Calculated properties

Calculations on calcium magnesium metasilicate (CaMgSi2O6) in C2/c, #15 with r²SCAN yield a hole mass (at 3° from c) of 2.4 m_e, a hole mass (at 3° from the normal to the bc plane) of 23 m_e and a hole mass (along b) of 31 m_e.